Computed values

Formula & Space group & Case & Method & Remark & Result \\
\hline
Si(OH)$_3$-CF$_3$ cluster (modelling a low-k film, as deposited or after a plasma) undergoing Si-C bond cleavage by HF$_2$⁻ in water & - & 3 extra explicit H2O, [etchant] = 1 M, associative pathway & LC-ωPBE-D3(BJ)/SMD//B3LYP-D4 & this method missed its lab check; the change with temperature is unreliable & log10 of the Eyring rate per bond in s⁻¹ (80 °C, 1 mol/L of etchant) 0.9 \\
non-crystalline In–Ga–Zn oxide with [In]:[Ga]:[Zn] = 1:4:1 & - & H on metal at interstitial H (charge -1) & LAK on r2SCAN geometries & such values missed their lab check, which had only other elements; a learned potential made the glass; some sites include a lasting rearrangement of the glass; most sites probably have a lower form & size of the quadrupole coupling C_Q of ²H (mean over 32 sites) 0.070 MHz; size of the quadrupole coupling C_Q of ²H (lowest of 32 sites) 0.032 MHz; size of the quadrupole coupling C_Q of ²H (highest of 32 sites) 0.119 MHz; scatter (1σ) of the size of the quadrupole coupling C_Q of ²H (over 32 sites) 0.022 MHz; size of the quadrupole coupling C_Q of ²H (mean over the 6 sites where it's bonded to 1 Ga) 0.078 MHz; size of the quadrupole coupling C_Q of ²H (mean over the 7 sites where it's bonded to 2 Ga) 0.093 MHz \\
α-cristobalite SiO$_2$(101) surface with 4.9 single silanol groups per nm² & - & band of the symmetric Si-C stretch of CH3 bonded to Si (mixed with the symmetric Si-O stretch of O bonded to two Si; one mode per cell) at the reacting site before the step O-SiMe3* + BCl3 → O-BCl2* + SiMe3Cl (earlier: SiMe3(NMe2) binds at O-H and loses NMe2 as HNMe2), cell area 1.6 nm² & r2SCAN+rVV10 & - & mean length of the stretching bonds 1.860 Å; Cartesian force constant between the bond's two atoms (along the bond) 15.3 eV/Å² \\
ZnTe (F-43m) with P on 6.25% of the Te sites (1.1×10²¹ cm⁻³) & - & periodic array of neutral dopants, at the undoped r2SCAN+rVV10 lattice, no spin-orbit coupling & r²SCAN & not checked against measurements & shift of the valence band edge on doping (aligned at the host's cores) 0.071 eV; spectral weight kept by the valence band edge 97 %; share of the valence band edge on P 5.1 %; shift of the conduction band edge on doping (aligned at the host's cores) 0.017 eV; spectral weight kept by the conduction band edge 99 %; share of the conduction band edge on P 3.6 % \\
carbon & Fd-3m & substitutional Pt, M$_{tot}$ = 0 μ_B at q = 0, M$_{tot}$ = 1 μ_B at q = -1, metastable state at q = -1 & r²SCAN & the spin is unsure; from an extrapolated curve; such barriers missed their lab check, and real ones can be far lower & classical capture barrier from the configuration-coordinate curves (electron capture at charge 0) 1.35 eV \\
4H-SiC & P63mc & Ge on Si's site next to a vacancy of C, on the hexagonal site of Si and the quasi-cubic site of C, net spin 0 μB at charge 0 and 1 μB at charge -1, in a metastable form at charge -1 & DD-r2SCAN + one-dimensional multiphonon theory with HSE06 coupling & from an extrapolated curve; such values missed their lab check badly, and real capture can be far faster & direct multiphonon capture cross-section at 300 K (electron capture at charge 0) 2.2e-16 cm² \\
(OH + H)/Si(100)-(2×1) at one pair per dimer with all OH along the same edge of the row & - & reaction O-H* + Ta(NMe2)5 → O-Ta(NMe2)4* + HNMe2 (first ligand exchange), 1.18 nm² supercell & rev-vdW-DF2//r2SCAN+rVV10 & not checked against measurements & adsorption energy before reaction (negative if bound) -0.85 eV; reaction energy (from the separated reactants to the separated products) -1.27 eV; reaction energy (from the separated reactants to the separated products, at the best site found) -1.59 eV; reaction energy (from the separated reactants to the adsorbed products, before desorption) -2.19 eV; desorption energy of the gaseous product 0.93 eV \\
HfZrO4 & P21 & Re on Zr's site, an ordered alloy & HSE06 & spin-orbit coupling matters here, and is left out; less sure for a partly filled d or f shell; the host's gap may be too narrow & transition level above valence band (0/-1) 4.42 eV; transition level below conduction band (0/-1) 1.32 eV \\